Q: What does HSE06 hybrid DFT give for monoclinic ThO(TeO$_{3}$) (P2$_{1}$/c)?
A: The computed direct band gap is 5.24 eV.